DFT results

- hydrogen interstitial in melt-quenched amorphous InGaZnO₄ (3 K/ps), number of atoms: 168, sample index: 5, Fermi level: CBM, reference: ½H₂: HISS (remark: a learned potential made the glass; not checked against measurements; includes a lasting rearrangement of the glass) formation energy of a hydroxyl with two nearby trapped electrons at the most stable site in charge state -1 0.34 eV